Within PBEsol on HSE06 geometries, a vacancy of N in BN (space group F-43m) (charge +2, spin 1/2, about Td symmetry) is found to have a net spin on all the B atoms of 0.79 electrons and a net spin on all the N atoms of 0.21 electrons.